First-principles data

HSE06 predicts that In replacing Ga adjacent to Fe replacing Ga (In_Ga–Fe_Ga) in Ga1 N1 (charge 0, spin 5/2, about Cs symmetry, nucleus: Ga with 4 N at 1.94 to 1.95 Å, 3.17 Å from the atom with the most spin, mean of 2 alike) has a C_Q(⁶⁹Ga) of -2.09 MHz, a η_EFG of 0.76, a spin-up minus spin-down electron count in the atom's Voronoi cell of 0.008 electrons, a s-projected spin magnetization within the atom's PAW sphere of 0.002 electrons, a N_p↑ − N_p↓ in the atom's PAW sphere of 0.004 electrons and a d-orbital spin population in the atom's PAW sphere of 0.004 electrons.